The complex formed by a C substitutional on N and a Mg substitutional on Al (C<sub>N</sub>–Mg<sub>Al</sub>) in 2H-AlN (charge -1, spin 1/2, about C3v symmetry, nucleus: Al with 4 N at 1.88 to 1.90 Å, 4.25 Å from the atom with the most spin, mean of 6 alike) was studied in HSE, where its ²⁷Al nuclear quadrupole coupling constant (NQCC) equals 1.84 MHz, its η<sub>Q</sub> equals 0.63, its integrated spin magnetization in the atom's Voronoi volume equals 0.002 electrons and its net p-electron spin within the atom's projector augmented-wave sphere equals 0.001 electrons.
Within DD-PBE0 on HSE06 geometries, the Ru interstitial (Ru<sub>i</sub>) in α-Al<sub>2</sub>O<sub>3</sub> (charge +3, spin 1/2, about C1 symmetry, nucleus: Al with 6 O at 1.85 to 1.99 Å, 3.37 Å from the atom with the most spin, the lower in isotropic coupling's size of 2 such) is found to have a ²⁷Al nuclear quadrupole coupling constant (NQCC) of 1.52 MHz and an integrated spin magnetization in the atom's Voronoi volume of 0.003 electrons.